Computed values

crystal  symmetry  case  theory  remark  result
trigonal WTaSi₂C₄  #156  -  DFT-PBEsol  -  electronic DOS in a window of about ±0.2 eV centered on the Fermi energy 0.306 states/eV per atom; G_VRH 79.74 GPa; VRH Young's modulus 214.1 GPa; single-crystal elastic constant C11 379.2 GPa; single-crystal elastic constant C12 123.8 GPa; single-crystal elastic constant C13 142.4 GPa
trigonal NbTaN  #157  -  PBEsol+DMFT  -  largest persistent d-electron local moment in the paramagnet 0.084 μ_B; largest instantaneous d-shell moment m_inst 1.674 μ_B; ratio of the quasiparticle effective mass to the band mass 1.051
tetragonal Zn₅OSe₄  #119  -  MACE-MPA-0+D3(BJ) (machine-learned potential)  -  single-crystal elastic constant C44 36.54 GPa; VRH Poisson's ratio 0.342; longitudinal sound velocity vl (polycrystalline) 4.380 km s⁻¹; polycrystalline transverse sound velocity 2.148 km s⁻¹; elastic Debye temperature θD 264.0 K
orthorhombic InB₃Sb₂As₂  #38  -  HISS  -  volume 19 A^3/atom
cubic CoIrZrMg  #216  -  DFT-PBEsol  -  volume 15 A^3/atom
rhombohedral GaYH₆  #166  -  PET-OMat-S (machine-learned potential)  -  lowest zone-center optical phonon frequency (negative if imaginary) -53.17 cm⁻¹
tetragonal Hg₂CdMgSe₄  #121  uniaxial strain ε = -0.8% along [100]  DFT-HSE06  -  theoretical band gap Eg 1.1 eV
monoclinic HgSnS₂  #5  -  DFT-r2SCAN  doubtful: it relaxed to a cell whose proportions differ from the given one's by over 8%  formation energy -0.3 eV per atom
orthorhombic MgCd₅S₄Se₂  #25  -  WC  -  formation energy -0.7 eV per atom
trigonal CdLiKO₂  #156  -  DFT-r2SCAN  -  theoretical smallest direct gap 1.728 eV
LaRh2Si2N  I4/mmm  -  PBEsol+DMFT  -  largest persistent d-electron local moment in the paramagnet 0.055 μ_B; largest instantaneous d-shell moment m_inst 1.157 μ_B; ratio of the quasiparticle effective mass to the band mass 1.033
tetragonal PtRh  #123  -  DFT (LDA)  -  volume 14 A^3/atom
trigonal Ni₂LaBaAs₂  #164  -  LDA (VWN)  -  theoretical band gap Eg 0.0 eV
tetragonal Al₂VZr  #123  fixed TiVAl₂ cell  DFT-r2SCAN  -  ρph(300 K) along c 17.29 μΩ·cm; electron-phonon coupling parameter 0.437; conduction-electron mean free path at 300 K 7.867 nm
rhombohedral Al₃CuSc₂  #166  -  DFT-r2SCAN  -  e-ph resistivity at 300 K (I ∥ ab) 17.22 μΩ·cm; ρph(300 K) along c 13.40 μΩ·cm; electron-phonon coupling parameter 0.300; conduction-electron mean free path at 300 K 7.381 nm
BaMg2O3  Immm  -0.75% biaxial strain in the (010) plane  HSEsol  -  theoretical band gap Eg 4.6 eV
monoclinic TaAs₂  #12  -  DFT-PBEsol  -  B0 147 GPa
Pd3Cd  Pmm2  -  DFT-PBEsol  -  density ρ 11.58 g/cc; average nearest-neighbor distance 2.740 angstrom; unit cell dimension a 2.852 angstrom; b-axis lattice constant 4.583 angstrom; unit cell dimension c 4.738 angstrom; avg. NN distance at the Cd site (12 neighbors) 2.803 angstrom
Ba2Y2LiAg3  I4mm  -0.5% uniaxial strain along [001]  LAK  -  theoretical band gap Eg 0.0 eV
hexagonal Mg₃BaS₄  #194  -  GLLB-SC  -  mh* (harmonic average over directions) 0.567 m_0
cubic In₂MgBa  #225  -  r²SCAN+D3(BJ)  -  formation energy -0.3 eV per atom
tetragonal RuTa₂  #123  -  DFT (LDA)  -  electronic DOS in a window of about ±0.2 eV centered on the Fermi energy 0.800 states/eV per atom
orthorhombic Ga₂InNi₃Ti₃  #38  -  DFT-HSE06  -  electronic DOS in a window of about ±0.4 eV centered on the Fermi energy 0.373 states/eV per atom; largest normal-mode wavenumber at the simulation cell's Brillouin-zone center 280.8 cm⁻¹
tetragonal In₂PBi  #122  -  r²SCAN+SOC  doubtful: it includes the strain energy of another functional's geometry  formation energy -0.2 eV per atom
rhombohedral InBiS₂  #160  -  B3PW91  doubtful: the step to a band edge, which was taken from another method's bands, may not hold here  theoretical band gap Eg 0.8 eV
tetragonal Pt₈Co  #139  -  HSE03  -  theoretical band gap Eg 0.0 eV
orthorhombic GaAl₂Ag₃Au₃Y₃  #44  uniaxial strain ε = +3.6% along [001]  DFT-PBEsol  -  electronic DOS in a window of about ±0.4 eV centered on the Fermi energy 0.373 states/eV per atom; energy relative to the unstrained structure 3.039 meV per atom; uniaxial tensile stress (negative in compression) 1.303 GPa
trigonal Nb₃HfCN₃  #156  fixed HfZr₃CN₃ cell  DFT-PBEsol  -  e-ph resistivity at 300 K (I ∥ ab) 58.65 μΩ·cm; ρph(300 K) along c 31.50 μΩ·cm; electron-phonon coupling parameter 0.553; conduction-electron mean free path at 300 K 4.049 nm
GeSn6C  P3m1  +2.4% biaxial strain in the (0001) plane, other dimensions held  HSE03  -  electronic DOS in a window of about ±0.2 eV centered on the Fermi energy 0.224 states/eV per atom; energy relative to the unstrained structure 11.33 meV per atom; average of the two in-plane principal stresses (tension taken as positive) 2.478 GPa
orthorhombic Ge₂SSe₃  #31  -  rev-vdW-DF2  -  electronic DOS in a window of about ±0.4 eV centered on the Fermi energy 0.400 states/eV per atom
tetragonal InCd₂AgS₄  #121  -3% isotropic strain within the (001) plane  DFT (LDA)  -  theoretical band gap Eg 0.5 eV
rhombohedral AlSiS  #166  -0.75% isotropic strain within the (0001) plane  r²SCAN+rVV10  -  theoretical smallest direct gap 1.885 eV